Computed values

Formula	Symmetry	System	Functional	Remark	Calculated smallest direct gap [eV]
cubic copper(I) tetracyanoborate	P-43m	biaxial ε∥ = +1%, (110) plane	B3LYP	doubtful: the step to a band edge, which was taken from another method's bands, may not hold here	5.247
orthorhombic AlCuSSe	I212121	biaxial ε∥ = +3%, (010) plane	PBEsol	doubtful: it relaxed to a cell whose proportions differ from the given one's by over 8%	1.161